Calculated properties

We ran HSE on GaTa3C (Cmcm, no. 63) and found that its E_form is -0.62 eV atom⁻¹.
We ran MACE-MPA-0 (machine-learned potential) on Pb2HgI4 (C2/m, no. 12) and found that its E_form is -0.70 eV atom⁻¹.